DFT results

HSE06 ΔSCF on r2SCAN+rVV10 geometries predicts that a surface Mg atom (bonded to 5 O, and to Cl of the adsorbate; 0.1 Å above the adsorbate-free surface's top heavy atom; one of 4 alike) beside intact adsorbed TiCl4 on clean (100) surface of MgO (coverage 0.71 × 10¹⁴ cm⁻²) (remark: its lab check passed, but had no case like this; a bond of the surface opens) has a ΔBE(Mg 2p3/2) vs. the substrate peak of 0.93 eV.